Computed values

[DFT-HSE06] C on Ga's site near the interface of Al2O3 on GaN(0001), 5.9 Å into the GaN from interface 1, the Ga face, (0001), of GaN against Al2O3 (remark: one site in one model; this method missed its lab check): E_t − E_v (+2/+1), GaN = 0.19 eV
[DFT-r2SCAN] N_3≡Ge configuration, Ge substituting for the dangling-bond Ga, near the interface of SiO2 on the polar GaN faces, d = 0.6 Å into GaN, interface 1: Ga-polar GaN(0001)/SiO2 (remark: one site in one model; one charge is only metastable; the carrier is trapped on other atoms nearby; the same calculation in HSE06 missed its lab check): E_t − E_v (0/-1), GaN = 2.80 eV, E_t − E_v (-1/-2), GaN = 3.43 eV